Simulation summary

Al2SbAs (space group P-4m2)
functional: HSE06, with r²SCAN's spin-orbit correction
theoretical cell absorber E_g: 1.16 eV

ScZrF7 (space group Imm2, no. 44)
functional: r²SCAN+rVV10
magnetic moment per atom: 0.0 μ_B/atom

CrReO4 (space group P2/c, no. 13)
functional: r²SCAN+U
theoretical minimum direct energy gap: 0.61 eV

Y2MnBBi (space group C2)
functional: r²SCAN+rVV10
atomic volume: 21 Å3/atom

Sc2S3 (space group C2/m, no. 12), (131) facet
functional: r²SCAN+rVV10
surface energy σ: 0.7 J m⁻²

LaCoGe2 (space group Cmcm, no. 63), (130) facet
functional: r²SCAN
workfunction: 4.1 eV

Y2Mn2Te5 (space group C2/m)
functional: r²SCAN+rVV10
enthalpy of formation: -1.2 eV atom⁻¹

BaZnSbTe4 (space group C2, no. 5)
functional: r²SCAN
enthalpy of formation: -0.8 eV atom⁻¹

KBa2Be2(BC4O12)(CO3)2 (space group C2, no. 5)
functional: HSE
E (HSE06): 53 GPa
rigidity modulus: 21 GPa
modulus of volume elasticity: 38 GPa
minimum single-crystal shear modulus G_min: 7.8 GPa
ratio of minimum linear compressibility to volume compressibility: -17.3 %

SnW2Se6 (space group R-3m)
functional: r²SCAN+rVV10
magnetic moment per atom: 0.0 μ_B/atom

Mn3SiB (space group Pm-3m, no. 221), (210) facet
functional: r²SCAN
surface energy σ: 1.4 J m⁻²

K4MnGa3O8(OH)4 (space group P-4, no. 81)
functional: DD-r²SCANH with spin-orbit coupling
E_g^dir − E_g (DD-r2SCANH): 0.09 eV

HfTiMnNiSi2 (space group P2_1/m, no. 11)
functional: r²SCAN+rVV10
bulk modulus B_0: 160 GPa

V4Rh (space group C2/m, no. 12), (510) facet
functional: r²SCAN
surface energy σ: 2.9 J m⁻²

Eu2Y2Se5 (space group Pbam)
functional: r²SCAN
remark: the magnetic order is undecided
magnetic moment per atom: 0.0 μ_B/atom

Bi2Cd2Mn3In4Te8 (space group Pmm2, no. 25)
functional: r²SCAN+rVV10
maximum on-site magnetic moment: 4.38 μ_B
spontaneous magnetization: 0.09 T
min(E_non-FM) − E_FM: -68.2 meV per magnetic atom

Gd16O21 (space group R3, no. 146)
functional: r²SCAN
mass per unit volume: 7.48 g/cm³
cohesive energy E_c: 6.82 eV atom⁻¹

MoCr2Mn2 (space group I4/mmm, no. 139), (112) facet
functional: r²SCAN+rVV10
workfunction: 4.3 eV

Ni12Al11Si (space group P3, no. 143), (0001) facet, no spin
functional: r²SCAN
surface energy σ: 2.3 J m⁻²

Co2B6O9F3(NO3) (space group R3)
functional: r²SCAN+U+rVV10
remark: the magnetic order is undecided
magnetic moment per atom: 0.2 μ_B/atom

Ni4CoGeO8 (space group F-43m, no. 216), start: r²SCAN+U
functional: G₀W₀@r²SCAN+U with spin-orbit coupling
E_g (G0W0+SOC, starting from r2SCAN+U): 1.32 eV
conduction-band-edge exchange splitting ΔE_ex (G₀W₀/r²SCAN+U, with SOC): 2.41 eV

Ti2MoCo4Al (space group P4/mmm, no. 123)
functional: r²SCAN
rigidity modulus: 95 GPa
Young's modulus (Y): 242 GPa

Sc2Fe2CoRu (space group C2/m, no. 12)
functional: r²SCAN
magnetic moment per atom: 1.0 μ_B/atom

Mn2PbAs (space group P-3m1)
functional: r²SCAN
maximum on-site magnetic moment: 4.10 μ_B
spontaneous magnetization: 0.00 T
absolute value of the spin polarization at E_F: 0.00 %
min(E_non-FM) − E_FM: -276.3 meV per magnetic atom